First-principles data

Pt (Fm-3m) by r²SCAN → density of states within about 0.2 eV of the Fermi level 1.771 states/eV per atom, mean Fermi velocity 4.294 10⁵ m/s, shear modulus (Hill average) 54.32 GPa, Young's modulus (Hill average) 152.8 GPa, elastic constant C11 333.6 GPa, elastic constant C12 242.1 GPa [expt.: shear modulus 61.2 GPa (fcc), Young's modulus 170 GPa (fcc), C11 346.7 GPa (cubic, single crystal), C12 250.7 GPa (single crystal, 300 K)]